Simulation summary

At the r2SCAN level, diffusion of P along the fcc Cu Σ5 (210)[001] symmetric tilt GB (remark: this method missed its lab check) shows a ΔE for moving the solute from its most stable bulk Cu site to the segregation site (negative = downhill) of -0.90 eV.